formula	symmetry	system	theory	remark	result
cesium bromodiiodide(001) surface	No. 62	t_film = 9.7 Å	DFT-r2SCAN	-	mean nearest-neighbour distance 3.047 Å; distance between the top and bottom atomic planes of the slab 9.725 Å; closest atom–atom distance 2.789 Å
ZrPd2Zn2	-	film, in (100) orientation,, slab thickness of about 11 Å, indexed in the ordered cell, Pd atoms nearest the surface replaced with Au	DFT-PBEsol	-	mean nearest-neighbour distance 2.629 Å; z_max − z_min of the atomic positions 9.844 Å; nearest-neighbor distance between a substituted site and the rest of the film 2.677 Å
SrIr2Si2	I4/mmm	(100) surface, 16.4 Å film	DFT-r2SCAN	-	mean nearest-neighbour distance 2.523 Å; distance between the top and bottom atomic planes of the slab 15.25 Å; closest atom–atom distance 2.278 Å
BaVRuO6	P312	(11-20) surface, 5.1 Å film	DFT-HSE06	not the ground state	mean nearest-neighbour distance 1.833 Å; distance between the top and bottom atomic planes of the slab 4.581 Å; closest atom–atom distance 1.604 Å
Zr3NbAl2C2(11-20) surface	No. 156	t_film = 6.5 Å	DFT-r2SCAN	-	mean nearest-neighbour distance 2.278 Å; distance between the top and bottom atomic planes of the slab 4.986 Å; closest atom–atom distance 2.040 Å
hcp tin(0001) surface	No. 194	t_film = 21.3 Å	DFT-r2SCAN	doubtful	mean nearest-neighbour distance 3.283 Å
LaYAgCu(110) surface	No. 216	t_film = 12.7 Å	DFT-r2SCAN	-	mean nearest-neighbour distance 2.986 Å; distance between the top and bottom atomic planes of the slab 10.80 Å; closest atom–atom distance 2.881 Å
Sr5Se4Te(100) surface	No. 87	t_film = 5.0 Å	DFT-HSE06	-	mean nearest-neighbour distance 3.009 Å; distance between the top and bottom atomic planes of the slab 4.680 Å; closest atom–atom distance 2.968 Å
Ba8Au2P	C2/m	(110) surface, 15.9 Å film	DFT-r2SCAN	-	mean nearest-neighbour distance 3.153 Å; distance between the top and bottom atomic planes of the slab 14.62 Å; closest atom–atom distance 3.078 Å
HfTiNi2Si2(11-20) surface	No. 160	t_film = 7.9 Å	DFT-r2SCAN	-	mean nearest-neighbour distance 2.348 Å; distance between the top and bottom atomic planes of the slab 6.160 Å; closest atom–atom distance 2.272 Å
Hf2Nb2Zn(110) surface	No. 139	t_film = 9.4 Å	DFT-r2SCAN	-	mean nearest-neighbour distance 2.805 Å; distance between the top and bottom atomic planes of the slab 7.183 Å; closest atom–atom distance 2.700 Å
ZrTa5Mo6(001) surface	No. 71	t_film = 6.8 Å	DFT-r2SCAN	-	mean nearest-neighbour distance 2.768 Å; distance between the top and bottom atomic planes of the slab 4.606 Å; closest atom–atom distance 2.734 Å